Li2BiIO6 in Fm-3m
functional: PBEsol
remark: doubtful: two programs disagree under PBEsol
calculated smallest direct gap: 1.739 eV

Na₃LiO₂ in P4̄m2
functional: DD-PBE0
calculated smallest direct gap: 5.275 eV

tetragonal BaWO₄
functional: DD-PBE0
calculated smallest direct gap: 7.665 eV

CdB₂GeO₆ in R3̄
functional: evGW0@r²SCAN
calculated smallest direct gap: 6.604 eV

SrBaNI in P3̄m1
functional: r²SCAN
calculated smallest direct gap: 1.358 eV

RbKNaTiOF5 in Imm2
functional: optB86b-vdW
calculated smallest direct gap: 4.207 eV

Al₃GaO₄ in P1, -1.2% strain applied along the [001] axis
functional: GW (G₀W₀@HSE06)
calculated smallest direct gap: 4.892 eV

TlAsF₆ in R3̄m, in the TlSbF₆ lattice
functional: r²SCAN0
calculated smallest direct gap: 7.670 eV